Q: What does r2SCAN give for V3GaC (space group Cmcm)?
A: The phonon-limited resistivity at 300 K is 72.0 μΩ cm.

Q: What does r2SCAN give for Pr3NiGa10 (space group Pmmm)?
A: The phonon-limited resistivity at 300 K is 36.0 μΩ cm.